Q: What does r²SCAN+rVV10 give for initially bare α-Al2O3(0001), after replacing 5.1 O per nm² by S (1.37 nm² cell) (remark: a rebuilt layer, which a real surface needn't reach; from a provisional projection)?
A: The bond-averaged S-Al ICOHP for added S atoms with Al coordination number 3 is -4.91 eV and the average covalent bond order ICOBI between S and Al for newly added S bonded to 3 Al is 0.67.